Computed values

| Compound | Symmetry | System | Method | Remark | Result | experimental value |
|---|---|---|---|---|---|---|
| NbMo | No. 227 | - | DFT (PBEsol) | - | elastic Debye temperature 397.0 K | Nb0.5Mo0.5 (alloy, bcc, Im-3m): Debye temperature 380 K (calorimetric) |
| Cu2In2STe3 | No. 5 | - | r2SCAN meta-GGA | - | hole mass (harmonic mean over directions) 0.381 m_e | - |
| YSc2InN4 | No. 99 | - | DFT (PBEsol) | without LO-TO splitting | top optical phonon 607 cm⁻¹ | - |
| HfCu | Cmme | - | HSE06 hybrid DFT | - | density of states within about 0.4 eV of the Fermi level 0.430 states/eV per atom | - |
| La3SnP4 | Pm-3m | - | HSE06 hybrid DFT | doubtful: it includes the strain energy of another functional's geometry | energy of mixing from SnP and LaP in the Fm-3m structure 104.8 meV/atom | - |
| Ba2Te2SeS | No. 1 | -2.4% biaxial strain in the (001) plane | PET-OMat-S (machine-learned potential) | - | volume 36.8 Å³ per atom | - |
| KRbAg2Se2 | P4mm | - | HSE06 hybrid DFT | - | volume 27.7 Å³ per atom | - |
| zirconium sulfocarbide MAX phase | - | -3% biaxial strain in the (10-10) plane | DFT (PBEsol) | - | electron-phonon coupling constant λ 0.134; electrons' mean free path at 300 K 24.39 nm | - |
| CsNO2 | C2 | - | GAM | - | lowest optical phonon at the zone centre (negative if imaginary) 59.49 cm⁻¹; mean electronic relative permittivity 2.167; long-wavelength refractive index (mean over directions) 1.472 | - |
| YSc4InN6 | No. 164 | - | r2SCAN-L | - | volume 12.1 Å³ per atom | - |
| ZnAgIn2Al6 | No. 38 | - | DFT (PBEsol) | - | density of states within about 0.4 eV of the Fermi level 0.341 states/eV per atom; shear modulus (Hill average) 25.91 GPa; Young's modulus (Hill average) 68.94 GPa; highest zone-centre vibration of the computed cell 365.6 cm⁻¹; energy of mixing from ZnInAl3 and AgInAl3 in the Cm structure -1.014 meV/atom; Poisson's ratio (Hill average) 0.331 | - |
| Ta2CrCo | No. 225 | on the lattice of Ta2CrRu | DFT (PBEsol) | - | density of states within about 0.2 eV of the Fermi level 0.666 states/eV per atom; mean Fermi velocity 3.201 10⁵ m/s; spin polarisation near the Fermi level 56.07 %; largest spin moment on one atom 1.021 μB | - |
| CsAgHgSe2 | No. 119 | - | MS1 | doubtful | hole mass (harmonic mean over directions) 0.474 m_e | - |
| LaInSe2 | No. 4 | - | PET-MAD-S 1.6 (machine-learned potential) | - | volume 27.8 Å³ per atom | - |
| YNiAs | P63/mmc | - | DFT (PBEsol) | - | lowest optical phonon at the zone centre (negative if imaginary) 66.96 cm⁻¹ | - |
| Mg3NiO4 | No. 221 | +3% uniaxial strain along [110], other dimensions held | HSE06 hybrid DFT | - | calculated band gap 4.98 eV | - |